First-principles data

* CuHgSBr [Pmma], +2% biaxial strain in the (100) plane: DFT-LDA elastic strain energy 2.878 meV per atom, average in-plane stress (tensile positive) 1.019 GPa
* TiW [Cmmm], +2% biaxial strain in the (001) plane: PET-OMat-S (machine-learned potential) elastic strain energy 8.487 meV per atom, average in-plane stress (tensile positive) 4.280 GPa
* TiSe2O6 [P2_1/c], -1.5% equibiaxial strain in (100): r2SCAN+D3(BJ)-ATM elastic strain energy 1.620 meV per atom, average in-plane stress (tensile positive) -1.285 GPa
* TaNbRu5Co [Immm], +1.5% uniaxial strain along [100]: MACE-MPA-0 (machine-learned potential) elastic strain energy 2.653 meV per atom, uniaxial stress (+ tensile, − compressive) 3.838 GPa
* wurtzite HgS [P63mc], -3.6% uniaxial strain along [11-20]: Stillinger-Weber (force field) elastic strain energy 7.111 meV per atom, uniaxial stress (+ tensile, − compressive) -2.486 GPa
* ordered NiGe0.125Si0.875 [Pm], +3% (100) biaxial strain, out-of-plane dimension fixed: SevenNet-0 (machine-learned potential) elastic strain energy 19.60 meV per atom, average in-plane stress (tensile positive) 7.809 GPa
* HfZrO4 [Cmmm], +2% uniaxial strain along [001]: DFT (PBE) elastic strain energy 5.424 meV per atom, uniaxial stress (+ tensile, − compressive) 6.827 GPa
* Zr3PbO4F6 [Fm-3m], +1.5% (001) biaxial strain, out-of-plane dimension fixed: CHGNet 0.3.0 (machine-learned potential) elastic strain energy 5.124 meV per atom, average in-plane stress (tensile positive) 4.325 GPa
* TiHf2NbO8 [Cmmm], +0.8% biaxial strain in the (001) plane: MACE-MPA-0 (machine-learned potential) elastic strain energy 1.302 meV per atom, average in-plane stress (tensile positive) 2.153 GPa
* rhombohedral BaTiO3 [R3m], -2% biaxial strain in the (0001) plane: DFT (PBE) elastic strain energy 10.55 meV per atom, average in-plane stress (tensile positive) -6.249 GPa
* CuP2 (copper diphosphide) [P2_1/c], shear strain of +2.25% between the [010] and [001] directions: DFT (PBE) elastic strain energy 1.931 meV per atom, shear component of the stress tensor 1.673 GPa
* ordered Zr0.5Ti0.5Si [Pmn2_1], +1% equibiaxial strain in (001): PET-OMat-S (machine-learned potential) elastic strain energy 2.924 meV per atom, average in-plane stress (tensile positive) 2.820 GPa
* ordered W0.375Mo0.625N [Cm], -1% equibiaxial strain in (001): PET-MAD-S 1.6 (machine-learned potential) elastic strain energy 2.825 meV per atom, average in-plane stress (tensile positive) -4.566 GPa
* ordered ZnS0.5Se0.5 [P-4m2], +1% equibiaxial strain in (001): Stillinger-Weber (force field) elastic strain energy 1.337 meV per atom, average in-plane stress (tensile positive) 0.995 GPa
* AlGa6P3As4 [R3m], uniaxially strained by +3% along [11-20]: PET-OMat-S (machine-learned potential) elastic strain energy 6.485 meV per atom, uniaxial stress (+ tensile, − compressive) 3.038 GPa
* Sn4PbTe5 [I4/mmm], uniaxially strained by +3% along [100]: rSCAN elastic strain energy 5.072 meV per atom, uniaxial stress (+ tensile, − compressive) 1.634 GPa
* rutile titanium dioxide, -3% equibiaxial strain in (110): DFT-LDA elastic strain energy 41.43 meV per atom, average in-plane stress (tensile positive) -22.80 GPa
* Sc2SeTe2, sheet, +2% uniaxial strain in its plane, at right angles to a shortest lattice vector: PET-MAD-S 1.6 (machine-learned potential) elastic strain energy 2.509 meV per atom, σ2D (uniaxial, tensile positive) 1.385 N/m
* PtPdNi2Si4 [Pm], +0.8% biaxial strain in the (010) plane: DFT (PBEsol) (remark: doubtful) elastic strain energy 1.038 meV per atom
* ordered Hf0.5Zr0.5Ge0.5Si0.5O4 [I-4], uniaxially strained by +0.75% along [100]: PET-MAD-S 1.6+D3(BJ) (machine-learned potential) elastic strain energy 0.554 meV per atom, uniaxial stress (+ tensile, − compressive) 2.371 GPa
* Li2TaNbO6 [C2], +1% biaxial strain in the (100) plane: SevenNet-0 (machine-learned potential) elastic strain energy 0.900 meV per atom, average in-plane stress (tensile positive) 1.141 GPa
* CdCoO2 [P-4m2], -1% uniaxial strain along [110]: MACE-MPA-0 (machine-learned potential) elastic strain energy 0.169 meV per atom, uniaxial stress (+ tensile, − compressive) -0.372 GPa
* tetragonal silicon disulfide [I-42d], +1.5% equibiaxial strain in (001): DFT-LDA elastic strain energy 0.455 meV per atom, average in-plane stress (tensile positive) 0.290 GPa
* Ni3Fe [Pmmn], +2% biaxial strain in the (001) plane: EAM (force field) elastic strain energy 9.278 meV per atom, average in-plane stress (tensile positive) 6.434 GPa
* ordered InGa0.5Al0.5O3 [P-6m2], -3% equibiaxial strain in (0001): DFT (PBE) elastic strain energy 21.98 meV per atom, average in-plane stress (tensile positive) -10.49 GPa
* Na4SnO4 (sodium orthostannate) [P-1], -4.5% strain along the [001] axis, no transverse cell relaxation: DFT (PBEsol) elastic strain energy 7.658 meV per atom, uniaxial stress (+ tensile, − compressive) -3.701 GPa
* Sn3Ge4Te7 [C2/m], +3% equibiaxial strain in (010): PET-MAD-S 1.6 (machine-learned potential) elastic strain energy 11.65 meV per atom, average in-plane stress (tensile positive) 1.955 GPa
* CoAl (cobalt aluminide) [P2_13], +3.6% (111) biaxial strain, out-of-plane dimension fixed: EAM (force field) elastic strain energy 15.93 meV per atom, average in-plane stress (tensile positive) 4.685 GPa
* SnSi5 [P2_1/m], -2% equibiaxial strain in (001): r2SCAN+rVV10 elastic strain energy 10.42 meV per atom, average in-plane stress (tensile positive) -3.835 GPa
* BiHfSrKO6 [F-43m], +1.5% equibiaxial strain in (111): PET-OMat-S+D3(BJ) (machine-learned potential) elastic strain energy 5.034 meV per atom, average in-plane stress (tensile positive) 3.685 GPa
* ZnCd2S2Se [P3m1], uniaxially strained by +1.2% along [11-20]: DFT (PBE) elastic strain energy 0.520 meV per atom, uniaxial stress (+ tensile, − compressive) 0.652 GPa
* ordered Ga0.5Al0.5As0.5Sb0.5 [P3m1], -0.5% equibiaxial strain in (0001): DFT (PBE) elastic strain energy 0.556 meV per atom, average in-plane stress (tensile positive) -0.604 GPa